Simulation summary

With transition-state theory on optB88-vdW//r²SCAN+rVV10, we obtain for (benzene)(1,3-cyclohexadiene)ruthenium adsorbed on a full inhibitor layer of aniline (bound by aniline → C6H6N* + ½ H2; 1.9 per nm²), less one molecule per cell, on bare (0001) face of ruthenium (A = 1.57 nm² per cell) (remark: not checked against measurements; with estimated vibrations) an E_a(molecular desorption, 250 °C) in the Arrhenius rate law of 2.47 eV, a log10 of the rate constant for non-dissociative desorption in s⁻¹ at 150 °C of -11.3, a log10 of the rate constant for non-dissociative desorption in s⁻¹ at 250 °C of -5.7 and a log10 of the rate constant for non-dissociative desorption in s⁻¹ at 350 °C of -1.9.